Calculated properties

| compound | symmetry | theory | result |
|---|---|---|---|
| ScFe2Si2 | Pbcm | DFT (r2SCAN) | Pugh ratio (K/G) 1.29; longitudinal wave speed c_L 7.46 km/s; transverse acoustic velocity 4.61 km/s; average elastic wave velocity v_m 5.08 km/s; T_Debye 641 K; amorphous limit of the lattice thermal conductivity 1.7 W/mK |
| Ti2NiIr | Fm-3m | DFT (r2SCAN) | absorption cross section per unit volume of a small sphere in water from 400 to 700 nm 9.4 μm²/μm³; absorption cross section per unit volume of a small sphere in water from 700 to 1350 nm 7.8 μm²/μm³ |
| K3PrSb2O6 | P-3m1 | DFT (r2SCAN) | valence-band separation E_v1 − E_v2 0.57 eV |
| ZrNbMn | I4mm | DFT (r2SCAN) | interband contribution to ε_2 at 3 eV 16; interband contribution to ε_2 at 5 eV 12 |
| Ca3Cu2Zn2P4 | P-3m1 | DFT (r2SCAN) | 3d-projected electron count per Cu site in the occupied bands 9.8; normalized first moment of the occupied Cu 3d projected density of states about the VBM -3.73 eV; 3d-projected electron count per Zn site in the occupied bands 10; normalized first moment of the occupied Zn 3d projected density of states about the VBM -8.25 eV; 3p-projected electron count per P site in the occupied bands 4.8; normalized first moment of the occupied P 3p projected density of states about the VBM -3.68 eV |
| PtSiBi | R-3m | r2SCAN+rVV10 | interband contribution to ε_2 at 3 eV 13; interband contribution to ε_2 at 5 eV 6.2 |
| TlGd(PO4)2 | I-4m2 | r2SCAN shifted to the HSE06 gap | refractive index in the long-wavelength limit 1.85; clamped-ion dielectric permittivity ε(∞) 3.43; refractive index at 589 nm 1.89; birefringence in the long-wavelength limit 0.063; birefringence at 589 nm 0.056; Abbe number V_d 31 |
| C13H11ClN2O2 | P-1 | r2SCAN + SOC | valence-band spin splitting Δ_v 0.00 meV; valence-band spin-splitting coefficient α 0.00 eV Å; spin splitting of the conduction band 0.00 meV; k-linear conduction-band spin-splitting coefficient 0.00 eV Å |